Formula	Space group	System	Method	Surface formation energy [J m⁻²]
Ni4Si	I4/m	(110) surface, 15.3 Å film	PET-OMAD-S (machine-learned potential)	2.65
NbRu3Co2Al4	P4mm	(110) surface, 4.2 Å film	MACE-MPA-0 (machine-learned potential)	2.02